Calculated properties

Within rev-vdW-DF2, BI2 adsorbed on Mo(110) precovered with 23.2 B per nm² (1.12 nm² cell) (remark: this method missed its lab check on clean surfaces) is found to have a formation energy (against HI(g), BH3(g) and H2(g)) of -2.85 eV.